When BeMg3Te3S [Cm] is calculated with r2SCAN meta-GGA, the low-frequency dielectric constant is 7.9.

We ran DFT-LDA on Pb2BO3Br [P321, trigonal] and found that its low-frequency dielectric constant is 12.2.